{"formula": "Ga5AgSe4S4", "sg": "P-42m, #111", "xc": "HSE", "calculated energy band gap [eV]": 1.49}
{"formula": "(210) SnCuZr surface", "sg": "Pnma, #62", "xc": "r2SCAN+rVV10", "workfunction [eV]": 4.07}